Computed values

Crystal  Symmetry  Case  Method  Remark  Result
HoFe₄Al₈  I4/mmm  neutral V_Ho defect, μ_Ho at the Ho-rich limit  r²SCAN  -  defect formation energy 3.35 eV
stannic fluoride (SnF₄)  I4/mmm  Liᵢ defect  DD-RSH-CAM  further charges may be stable  transition level above valence band (+1/0) 8.94 eV; transition level below conduction band (+1/0) 0.59 eV
BiSbTe₃  P2/m  Ta_Bi defect  DD-RSH-CAM  further charges may be stable  zero phonon line (hole capture at charge +1) 0.29 eV; relaxation energy (hole capture at charge +1) 0.11 eV; emission peak if radiative (hole capture at charge +1) 0.19 eV; emission width at 300 K (hole capture at charge +1) 0.17 eV
trirutile magnesium ditantalate  -  Ti_Ta defect, under the most favorable growth conditions for the defect  r2SCAN with HSE06 band edges  further charges may be stable  formation energy with Fermi level in mid gap 0.14 eV
palladium(II) selenite (PdSeO₃)  C2/m  Cl_O defect, 4i position, fractional coordinates 0.11, 0, 0.87  HSE06  -  transition level above valence band (+1/0) 1.24 eV; transition level below conduction band (+1/0) 0.95 eV
dichromium pentafluoride (Cr₂F₅)  C2/c  -  r2SCAN+U  -  energy above hull 10 meV/atom; density 3.70 g/cm³
Bi(NO₃)(SeO₃)  C2/c  -  r2SCAN+rVV10  -  layer electron affinity 3.64 eV; layer thickness between outermost nuclei 6.43 Å; layer spacing in the crystal 7.04 Å; shortest contact between layers 2.87 Å
Cu2GeSe3  Cc  interstitial Cu  HSE06  -  transition level above valence band (+1/0) 0.46 eV; transition level below conduction band (+1/0) 0.00 eV